trigonal In4Ga4SiP5Sb2 in P3m1, trigonal, widely separated impurity pair
functional: r²SCAN
remark: doubtful
binding energy Eb of the defect pair (negative for attraction): -0.446 eV

triclinic Ir4SeO7 in P1, triclinic, middle pair
functional: r²SCAN+D3(BJ)
remark: doubtful: it includes the strain energy of another functional's geometry
binding energy Eb of the defect pair (negative for attraction): -0.845 eV

monoclinic Ta6VMo5C2N6 in Cm, monoclinic, two dopants in close proximity
functional: HISS
remark: doubtful: it includes the strain energy of another functional's geometry
binding energy Eb of the defect pair (negative for attraction): -0.907 eV

triclinic Sr3Sn12P2Se13 in P1, triclinic, two dopants in close proximity
functional: vdW-DF3-opt1
remark: doubtful: it includes the strain energy of another functional's geometry
binding energy Eb of the defect pair (negative for attraction): -0.126 eV

triclinic Mg5PbGe6O18 in P1, triclinic, two dopants in close proximity
functional: HSE
remark: doubtful: the reference from which the result counts may be unsound
binding energy Eb of the defect pair (negative for attraction): -1.304 eV

Ni17Si in C2/m, middle pair
functional: SevenNet-l3i5 (machine-learned potential)
binding energy Eb of the defect pair (negative for attraction): -0.143 eV

triclinic Ga7CuTe9 in P1, triclinic, widely separated impurity pair
functional: GGA-PBEsol
remark: doubtful: the cells may differ in a second way, such as a distortion that only some of them made, so their differences needn't come from the stated change
binding energy Eb of the defect pair (negative for attraction): -1.562 eV

tetragonal Mg2CuPt11Ga2 in I4mm, tetragonal, middle pair
functional: HSE
remark: doubtful: it includes the strain energy of another functional's geometry
binding energy Eb of the defect pair (negative for attraction): -0.441 eV

trigonal Rb3K3Pd3SiC5 in P3, trigonal, widely separated impurity pair
functional: mBEEF
remark: doubtful: it includes the strain energy of another functional's geometry
binding energy Eb of the defect pair (negative for attraction): -0.562 eV

monoclinic Ta8VN9 in Cc, monoclinic, middle pair
functional: SG4
remark: doubtful: it includes the strain energy of another functional's geometry
binding energy Eb of the defect pair (negative for attraction): -0.061 eV

monoclinic ordered Y3LiCu5Sn1.5Ge4.5 in P2, monoclinic, widely separated impurity pair
functional: PET-OMat-S (machine-learned potential)
binding energy Eb of the defect pair (negative for attraction): -0.062 eV

triclinic Mg2Ag4Ga2OF13 in P1, triclinic, two dopants in close proximity
functional: PBE0
remark: doubtful: it includes the strain energy of another functional's geometry
binding energy Eb of the defect pair (negative for attraction): 0.310 eV

monoclinic AuSi7C8 in Cm, monoclinic, two dopants in close proximity
functional: HSE
remark: doubtful: it includes the strain energy of another functional's geometry
binding energy Eb of the defect pair (negative for attraction): -0.812 eV

Ga6Al2P2SiSb5 in Amm2, far pair
functional: HSE
remark: doubtful: it includes the strain energy of another functional's geometry
binding energy Eb of the defect pair (negative for attraction): 0.028 eV

ZnIn6P5As2 in C2, close pair
functional: r²SCAN
remark: doubtful
binding energy Eb of the defect pair (negative for attraction): 0.121 eV

monoclinic Cd9SnSe8 in Cm, monoclinic, two dopants in close proximity
functional: HSE
remark: doubtful: it includes the strain energy of another functional's geometry
binding energy Eb of the defect pair (negative for attraction): -1.867 eV